| Formula | Space group | Case | Theory | Remark | Formation energy [eV] |
|---|---|---|---|---|---|
| Sc2AuAl3 | R-3m | neutral Au-on-Sc antisite, 24-atom cell, from the pure elements | DFT-HSE06 | doubtful: it includes the strain energy of another functional's geometry | 1.17 |
| In3AlNP3 | R3m | neutral vacancy on the phosphorus sublattice (site 2 of 6), 48-atom cell, from the pure elements | DFT (LDA) | doubtful: it includes the strain energy of another functional's geometry | 3.75 |
| In6GaTe4Se3 | Cm | neutral In vacancy (site 5 of 6), 42-atom cell, from the pure elements | optB88-vdW | doubtful: it includes the strain energy of another functional's geometry | 0.61 |
| ZrRuAl | P31m | neutral vacancy on the aluminum sublattice, 27-atom cell, from the pure elements | DFT (LDA) | doubtful: it includes the strain energy of another functional's geometry | 3.10 |
| Rb2SiAs2 | Ibam | neutral Si vacancy, 30-atom cell, from the pure elements | PET-OMat-S (machine-learned potential) | - | 2.54 |
| Cd3SeTe2 | P2 | neutral vacancy on the tellurium sublattice (site 3 of 3), 24-atom cell, from the pure elements | DFT-PBEsol | doubtful: it relaxed to a cell whose proportions differ from the given one's by over 8% | 2.38 |
| Pb3TeO4I2 | C2 | neutral iodine antisite on the lead site (site 2 of 3), 30-atom cell, from the pure elements | DFT-HSE06 | doubtful: it includes the strain energy of another functional's geometry | 3.92 |
| yttrium sesquiselenide (Y2Se3) | C2/m | neutral vacancy on the selenium sublattice (site 2 of 2), 30-atom cell, Se-rich | PET-OMat-S+D3(BJ) (machine-learned potential) | - | 4.10 |
| Li3Ba2NbN4 | C2/c | neutral vacancy on the barium sublattice, 60-atom cell, from the pure elements | DFT-PBEsol | - | 4.58 |
| Sc2Rh4ZnGa | P4/mmm | neutral rhodium antisite on the scandium site (site 1 of 2), 32-atom cell, from the pure elements | r2SCAN+SOC | doubtful: it includes the strain energy of another functional's geometry | 2.94 |
| Ti3Ta2NbRu6 | I4/mmm | neutral vacancy on the titanium sublattice (site 1 of 2), 24-atom cell, from the pure elements | rev-vdW-DF2 | doubtful: it includes the strain energy of another functional's geometry | 1.85 |
| Co7Ni5 | Pmm2 | neutral vacancy on the cobalt sublattice (site 1 of 5), 36-atom cell, Ni-rich | MACE-MPA-0 (machine-learned potential) | - | 1.67 |
| elemental phosphorus (P) | Amm2 | neutral monovacancy (site 3 of 4), 24-atom cell, from the pure elements | r2SCAN+rVV10 | - | 1.89 |
| Zr6Al2P | P31m | neutral aluminum antisite on the phosphorus site, 54-atom cell, from the pure elements | DFT (LDA) | doubtful: it includes the strain energy of another functional's geometry | 3.16 |
| Y3AlO6 | R-3 | neutral lithium interstitial, 40-atom cell, from the pure elements | DFT-HSE06 | doubtful: it includes the strain energy of another functional's geometry | 2.42 |
| CuAsO2 | - | neutral vacancy on the oxygen sublattice in a sheet, 32-atom cell, from the pure elements | TM | doubtful: it includes the strain energy of another functional's geometry | 3.38 |